With r2SCAN, we obtain for the 119Sn Mössbauer parameters of Li2MnSnS4 [Pna2_1, orthorhombic] an isomer shift at Sn nuclei (CaSnO3 or SnO2 standard) of 1.31 mm/s, a quadrupolar splitting for Sn of -0.07 mm/s, a principal component of the electric field gradient at the tin site of 0.88 ×10²¹ V/m² and an electric field gradient asymmetry η at the tin nucleus of 0.39.